First-principles data

PBEsol predicts that scandium orthoaluminate [P2₁/m, no. 11] has a mean long-wavelength refractive index of 1.889. LDA predicts that NiCo₂Al₃ [P4/mmm, no. 123] (remark: doubtful: it includes the strain energy of another functional's geometry) has a formation energy of -0.6 eV atom⁻¹. PBEsol gives In₄BP₅ [I4̄m2, no. 119] a formation energy of 0.0 eV atom⁻¹. PBEsol predicts that PdFeOTe [P4/nmm, no. 129] (-0.5% uniaxial strain along [110]) has a softest optical mode frequency at q = 0 (negative if unstable) of 34.96 cm-1. HSE06 predicts that YTi2N3 [P-3m1] has a V/N of 11 A^3/atom. PET-MAD-S 1.6+D3(BJ) (machine-learned potential) gives Cd₃Zn₃SeTe₅ [P3m1, no. 156] (+1% uniaxial strain along [0001]) a V/N of 30 A^3/atom. r2SCAN gives platinum digermanide [Fm3̄m, no. 225] (on the lattice of PtSn2) (remark: without LO-TO splitting) a highest-frequency Γ mode without LO–TO splitting of 76 cm-1. LDA gives ordered Cd₀.₅Zn₀.₅In₂O₄ [R3m, no. 160] an average electron effective mass of 0.15 m0. MACE-MPA-0 (machine-learned potential) predicts that ordered Mg₀.₂₅Cd₀.₅Zn₀.₂₅O [Imma, no. 74] has a compression modulus of 139 GPa. LDA gives ordered Cd₀.₂₅Zn₀.₇₅Se₀.₇₅Te₀.₂₅ [R3m, no. 160] a stiffness matrix element C13 of 38.60 GPa, a stiffness matrix element C33 of 108.5 GPa, a stiffness matrix element C44 of 20.73 GPa, a VRH Poisson's ratio of 0.324, a v_L (polycrystal) of 4.094 km/s and a polycrystalline shear wave velocity of 2.090 km/s. PBEsol gives TiNbMo₂ [Fm3̄m, no. 225] a calculated density of 8.767 g/cc, a ⟨d_NN⟩ of 2.735 angstrom, a lattice parameter a of 6.317 angstrom and a ⟨d_NN⟩ (Mo site, 8-fold coordination) of 2.735 angstrom. r2SCAN gives Ag₄SnSb [P4mm, no. 99] a stiffness matrix element C33 of 131.7 GPa, a stiffness matrix element C44 of 8.48 GPa, a free-carrier plasma energy averaged over all directions of 5.961 eV, a ħω_p,ab of 6.423 eV, a c-axis Drude plasma frequency of 4.908 eV and a ρ_0λ averaged over transport directions of 14.05 10⁻¹⁶ Ω m². HSE06 gives ordered Cd₀.₆Zn₀.₄Se₀.₄S₀.₄Te₀.₂ [Imm2, no. 44] a V/N of 26 A^3/atom. PBEsol+D3(BJ) gives Cs2RbKF4 [P2/m] an average electron effective mass of 0.43 m0. HSE06 predicts that TlMgInCl₆ [P312, no. 149] has a V/N of 30 A^3/atom. HSE06 gives PtPb2 [Fm-3m] an electronic DOS in a window of about ±0.2 eV centered on the Fermi energy of 0.403 states/eV per atom, an average electron speed at the Fermi level of 10.70 10⁵ m/s, a G_Hill of 18.10 GPa, a Hill-averaged Young's modulus of 50.48 GPa, a stiffness matrix element C11 of 120.1 GPa and a stiffness matrix element C12 of 59.30 GPa.